First-principles data

According to r²SCAN+rVV10 and r²SCAN, rhombohedral Cd4MgSe5 [No. 160] has a strongest infrared line of 170 cm-1, a strongest infrared line's intensity of 803 km/mol, a total infrared intensity of 1854 km/mol and a highest polar longitudinal frequency of 318 cm-1.
At the r²SCAN level, orthorhombic SrZrF6 (strontium hexafluorozirconate) [No. 67] shows a strongest infrared line of 476 cm-1, a strongest infrared line's intensity of 604 km/mol, a total infrared intensity of 2604 km/mol and a highest polar longitudinal frequency of 612 cm-1.
According to r²SCAN+U and HSE06, monoclinic MoFeSr4O8 [No. 12] has a strongest infrared line of 321 cm-1, a strongest infrared line's intensity of 2503 km/mol, a total infrared intensity of 15628 km/mol and a highest polar longitudinal frequency of 795 cm-1.
At the r²SCAN and HSE06 level, orthorhombic HfGd2O5 [No. 63] shows a strongest infrared line of 379 cm-1, a strongest infrared line's intensity of 2161 km/mol, a total infrared intensity of 7432 km/mol and a highest polar longitudinal frequency of 758 cm-1.
At the r²SCAN level, rhombohedral Zr7Ca2O16 [No. 148] shows a strongest infrared line of 346 cm-1, a strongest infrared line's intensity of 5774 km/mol, a total infrared intensity of 29556 km/mol and a highest polar longitudinal frequency of 746 cm-1.
At the r²SCAN and PBEsol+U level, monoclinic RuGaO4 [No. 14] shows a strongest infrared line of 572 cm-1, a strongest infrared line's intensity of 2075 km/mol, a total infrared intensity of 10339 km/mol and a highest polar longitudinal frequency of 729 cm-1.
At the PBEsol+U level, trigonal MnPS3 (manganese phosphorus trisulfide) [No. 162] shows a strongest infrared line of 558 cm-1, a strongest infrared line's intensity of 940 km/mol, a total infrared intensity of 1549 km/mol and a highest polar longitudinal frequency of 588 cm-1.
According to r²SCAN+U and HSE06, orthorhombic SrV2O10P2 [No. 43] has a strongest infrared line of 810 cm-1, a strongest infrared line's intensity of 2178 km/mol, a total infrared intensity of 14919 km/mol and a highest polar longitudinal frequency of 1145 cm-1.
According to r²SCAN+rVV10 and PBEsol, orthorhombic CuGd2KSe4 [No. 63] has a strongest infrared line of 167 cm-1, a strongest infrared line's intensity of 344 km/mol, a total infrared intensity of 1690 km/mol and a highest polar longitudinal frequency of 214 cm-1.
According to r²SCAN and PBEsol+U, monoclinic SnCoLi2S4 [No. 7] has a strongest infrared line of 341 cm-1, a strongest infrared line's intensity of 412 km/mol, a total infrared intensity of 2368 km/mol and a highest polar longitudinal frequency of 410 cm-1.
According to r²SCAN, Mg2PN3 [Cmc21] has a strongest infrared line of 978 cm-1, a strongest infrared line's intensity of 1299 km/mol, a total infrared intensity of 6225 km/mol and a highest polar longitudinal frequency of 1123 cm-1.
At the r²SCAN level, monazite-type thorium silicate shows a strongest infrared line of 965 cm-1, a strongest infrared line's intensity of 813 km/mol, a total infrared intensity of 5537 km/mol and a highest polar longitudinal frequency of 1057 cm-1.
According to r²SCAN+U and HSE06, monoclinic NiZnP2O7 [No. 14] has a strongest infrared line of 1047 cm-1, a strongest infrared line's intensity of 1720 km/mol, a total infrared intensity of 8085 km/mol and a highest polar longitudinal frequency of 1244 cm-1.
At the r²SCAN and HSE06 level, PtRhF6 [P-1] shows a strongest infrared line of 513 cm-1, a strongest infrared line's intensity of 751 km/mol, a total infrared intensity of 2112 km/mol and a highest polar longitudinal frequency of 622 cm-1.
According to r²SCAN+rVV10 and r²SCAN, hexagonal MoWSe4 [No. 187] has a strongest infrared line of 287 cm-1, a strongest infrared line's intensity of 85.5 km/mol, a total infrared intensity of 125 km/mol and a highest polar longitudinal frequency of 355 cm-1.
At the r²SCAN+rVV10 and r²SCAN level, monoclinic InSeF [No. 12] shows a strongest infrared line of 369 cm-1, a strongest infrared line's intensity of 367 km/mol, a total infrared intensity of 816 km/mol and a highest polar longitudinal frequency of 454 cm-1.